First-principles data

formula; space group; functional; result
orthorhombic CsAuPo; Pmma, orthorhombic; r2SCAN+rVV10; "average net Bader charge per Cs atom 0.77 e; average net Bader charge per Au atom -0.39 e; average net Bader charge per Po atom -0.38 e"
MgTe; F-43m; r2SCAN+rVV10; "average net Bader charge per Mg atom 1.61 e; average net Bader charge per Te atom -1.61 e"
monoclinic KC2N3; P21/c, monoclinic; r²SCAN; "average net Bader charge per K atom 0.88 e; average net Bader charge per C atom 1.66 e; average net Bader charge per N atom -1.40 e"
monoclinic NaHgCdF6; Pc, monoclinic; r²SCAN; "average net Bader charge per Na atom 0.91 e; average net Bader charge per Hg atom 1.61 e; average net Bader charge per Cd atom 1.53 e; average net Bader charge per F atom -0.68 e"
tetragonal PdAg2Zn5; I4/mmm, tetragonal; r²SCAN; "average net Bader charge per Pd atom -0.67 e; average net Bader charge per Ag atom -0.24 e; average net Bader charge per Zn atom 0.23 e"
rhombohedral SrNi2Pt; R-3m, rhombohedral; r²SCAN; "average net Bader charge per Sr atom 1.40 e; average net Bader charge per Ni atom -0.17 e; average net Bader charge per Pt atom -1.05 e"
monoclinic CaRh3As2; C2/m, monoclinic; r²SCAN; "average net Bader charge per Ca atom 1.42 e; average net Bader charge per Rh atom -0.32 e; average net Bader charge per As atom -0.22 e"
monoclinic Mg4In7Bi; C2/m, monoclinic; r²SCAN; "average net Bader charge per Mg atom 1.38 e; average net Bader charge per In atom -0.66 e; average net Bader charge per Bi atom -0.93 e"
triclinic NiRhSe6; P-1, triclinic; r²SCAN; "average net Bader charge per Ni atom 0.41 e; average net Bader charge per Rh atom 0.32 e; average net Bader charge per Se atom -0.12 e"
tetragonal Y2PdIn; P4/mmm, tetragonal; r²SCAN; "average net Bader charge per Y atom 1.58 e; average net Bader charge per Pd atom -1.71 e; average net Bader charge per In atom -1.45 e"
Cs3PaF8; C2/c; r²SCAN; "average net Bader charge per Cs atom 0.94 e; average net Bader charge per Pa atom 3.30 e; average net Bader charge per F atom -0.76 e"
tetragonal YRhInGa4; P4/mmm, tetragonal; r²SCAN; "average net Bader charge per Y atom 1.51 e; average net Bader charge per Rh atom -1.03 e; average net Bader charge per In atom -0.39 e; average net Bader charge per Ga atom -0.02 e"
rhombohedral Ba2CdB6O12; R-3, rhombohedral; r²SCAN; "average net Bader charge per Ba atom 1.69 e; average net Bader charge per Cd atom 1.41 e; average net Bader charge per B atom 2.41 e; average net Bader charge per O atom -1.60 e"
monoclinic B4C; Cm, monoclinic; r²SCAN; "average net Bader charge per B atom 0.61 e; average net Bader charge per C atom -2.46 e"
monoclinic ordered Ge0.3125Si0.6875; Cm, monoclinic; r²SCAN; "average net Bader charge per Ge atom -0.26 e; average net Bader charge per Si atom 0.12 e"
orthorhombic La6Ge2Bi; Immm, orthorhombic; r²SCAN; "average net Bader charge per La atom 0.82 e; average net Bader charge per Ge atom -1.58 e; average net Bader charge per Bi atom -1.79 e"
monoclinic Co3Ni4Ir2; C2/m, monoclinic; r²SCAN; "average net Bader charge per Co atom 0.33 e; average net Bader charge per Ni atom 0.08 e; average net Bader charge per Ir atom -0.66 e"
tetragonal Ti4NbSiSb2; I4/mcm, tetragonal; r²SCAN; "average net Bader charge per Ti atom 1.10 e; average net Bader charge per Nb atom 0.33 e; average net Bader charge per Si atom -1.64 e; average net Bader charge per Sb atom -1.55 e"
tetragonal Cs2RbNbTe4; I-42m, tetragonal; r2SCAN+rVV10; "average net Bader charge per Cs atom 0.77 e; average net Bader charge per Rb atom 0.80 e; average net Bader charge per Nb atom 1.39 e; average net Bader charge per Te atom -0.93 e"
orthorhombic Li3CuTe2; Ibam, orthorhombic; r²SCAN; "average net Bader charge per Li atom 0.88 e; average net Bader charge per Cu atom 0.10 e; average net Bader charge per Te atom -1.37 e"
YFeAl4; Pmma; r²SCAN; "average net Bader charge per Y atom 1.52 e; average net Bader charge per Fe atom -4.19 e; average net Bader charge per Al atom 0.67 e"
tetragonal Sr2Ni3CuGe4; P-4m2, tetragonal; r²SCAN; "average net Bader charge per Sr atom 1.36 e; average net Bader charge per Ni atom -0.39 e; average net Bader charge per Cu atom -0.17 e; average net Bader charge per Ge atom -0.34 e"
monoclinic Al3AsSe3; Cm, monoclinic; r2SCAN+rVV10; "average net Bader charge per Al atom 2.17 e; average net Bader charge per As atom -2.08 e; average net Bader charge per Se atom -1.48 e"
hexagonal Ca3MgAl3Ge2; P-62m, hexagonal; r²SCAN; "average net Bader charge per Ca atom 1.32 e; average net Bader charge per Mg atom 1.30 e; average net Bader charge per Al atom -0.42 e; average net Bader charge per Ge atom -2.00 e"
tetragonal LaTaNbRu2; I-4m2, tetragonal; r²SCAN; "average net Bader charge per La atom 1.43 e; average net Bader charge per Ta atom 0.89 e; average net Bader charge per Nb atom 0.90 e; average net Bader charge per Ru atom -1.61 e"
Ba4Si23; Pm-3n; r²SCAN; "average net Bader charge per Ba atom 1.25 e; average net Bader charge per Si atom -0.22 e"
monoclinic BaPuCl4; C2/c, monoclinic; r2SCAN+U; "average net Bader charge per Ba atom 1.63 e; average net Bader charge per Pu atom 1.50 e; average net Bader charge per Cl atom -0.78 e"
monoclinic CrSb(SeO3)4; P21/c, monoclinic; r2SCAN+U; "average net Bader charge per Cr atom 1.95 e; average net Bader charge per Sb atom 3.12 e; average net Bader charge per Se atom 2.12 e; average net Bader charge per O atom -1.13 e"
suolunite (Ca2Si2O5(OH)2·H2O); Fdd2; r²SCAN; "average net Bader charge per Ca atom 1.65 e; average net Bader charge per H atom 0.64 e; average net Bader charge per Si atom 3.31 e; average net Bader charge per O atom -1.56 e"
orthorhombic TiW; Pmmn, orthorhombic; r²SCAN; "average net Bader charge per Ti atom 0.87 e; average net Bader charge per W atom -0.87 e"
rhombohedral Mn3Ni4Zn; R-3m, rhombohedral; r²SCAN; "average net Bader charge per Mn atom 0.60 e; average net Bader charge per Ni atom -0.49 e; average net Bader charge per Zn atom 0.16 e"
orthorhombic BaZnSiS4; Fdd2, orthorhombic; r2SCAN+rVV10; "average net Bader charge per Ba atom 1.54 e; average net Bader charge per Zn atom 0.96 e; average net Bader charge per Si atom 2.70 e; average net Bader charge per S atom -1.30 e"